Formula	System	Theory	Remark	Binding energy of the occupied level numbered 7 from the HOMO, degenerate sets counted once [eV]	Binding energy of the occupied level numbered 8 from the HOMO, degenerate sets counted once [eV]	Binding energy of the occupied level numbered 9 from the HOMO, degenerate sets counted once [eV]	Binding energy of the occupied level numbered 10 from the HOMO, degenerate sets counted once [eV]	Binding energy of the occupied level numbered 11 from the HOMO, degenerate sets counted once [eV]	Binding energy of the occupied level numbered 12 from the HOMO, degenerate sets counted once [eV]
gaseous MoO2Cl2(NHMe2)	name: dichloro(dimethylamine)dioxomolybdenum	G0W0@ωB97X-D3(BJ)//ωB97X-D3(BJ)	not checked against measurements	13.2	13.7	14.0	14.1	14.4	14.6
gaseous BF3(py)	name: trifluoro(pyridine)boron	G0W0@ωB97X-D3(BJ)//ωB97X-D3(BJ)	-	14.6	14.8	15.5	16.4	16.9	17.0
gaseous Ni(OH)(Me-amd)	name: (N,N'-dimethylacetamidinato)(hydroxo)nickel	G0W0@ωB97X-D3(BJ)//ωB97X-D3(BJ)	not checked against measurements	10.7	10.8	11.0	11.4	11.5	11.8
gaseous ZrCl2(OH)	name: dichloro(hydroxo)zirconium	G0W0@ωB97X-D3(BJ)//ωB97X-D3(BJ)	not checked against measurements	13.4	17.7	24.3	30.7	37.5	38.3